TaNiGa2 [P4/mmm] was studied in PBEsol (remark: without LO-TO splitting), where its ω_max(Γ) equals 254 cm-1.
rhombohedral InCdAsTe [R3m] was studied in LDA (remark: without LO-TO splitting), where its ω_max(Γ) equals 218 cm-1.
Within PET-MAD-S 1.6 (machine-learned potential), trigonal AuNaKFrTe2 [P3m1] (remark: without LO-TO splitting) is found to have an ω_max(Γ) of 242 cm-1.
rhombohedral Hf2SnSrO6 [R3] was studied in PBEsol (remark: without LO-TO splitting), where its ω_max(Γ) equals 664 cm-1.
Within rev-vdW-DF2, hexagonal AlSrGe [P-6m2] (remark: without LO-TO splitting) is found to have an ω_max(Γ) of 344 cm-1.
tetragonal InZn2Sb2 [I4/mmm] was studied in MACE-MPA-0 (machine-learned potential) (remark: without LO-TO splitting), where its ω_max(Γ) equals 150 cm-1.
Within MACE-MPA-0 (machine-learned potential), tetragonal Pt5ScP [P4/mmm] (remark: without LO-TO splitting) is found to have an ω_max(Γ) of 338 cm-1.
A two-dimensional crystal of WS2 (-0.5% biaxial strain in its plane) was studied in PBEsol (remark: without LO-TO splitting), where its ω_max(Γ) equals 441 cm-1.
Within PET-OMat-S (machine-learned potential), trigonal ScCo2O6 [P-31m] (remark: without LO-TO splitting) is found to have an ω_max(Γ) of 669 cm-1.
monoclinic ZrSrBaS4 [P21/m] was studied in PET-MAD-S 1.6 (machine-learned potential) (remark: without LO-TO splitting), where its ω_max(Γ) equals 413 cm-1.
rhombohedral Hg3Cd4S2Se5 [R3m] was studied in PET-OMat-S (machine-learned potential) (remark: without LO-TO splitting), where its ω_max(Γ) equals 195 cm-1.
Within PBEsol, tetragonal La2NP [P4/nmm] (remark: without LO-TO splitting) is found to have an ω_max(Γ) of 537 cm-1.
Within rVV10, hexagonal InB5N4P2 [P-6m2] (remark: without LO-TO splitting) is found to have an ω_max(Γ) of 1153 cm-1.
Within PET-MAD-S 1.6 (machine-learned potential), Mg3Pd4Sn2 [P-3m1] (remark: without LO-TO splitting) is found to have an ω_max(Γ) of 284 cm-1.
Au2AgCo2Zn2 [C2/m] was studied in PET-OMat-S (machine-learned potential) (remark: without LO-TO splitting), where its ω_max(Γ) equals 225 cm-1.
Within PET-OMat-S (machine-learned potential), monoclinic AuRb2Cs2Br2Cl [P2/m] (remark: without LO-TO splitting) is found to have an ω_max(Γ) of 109 cm-1.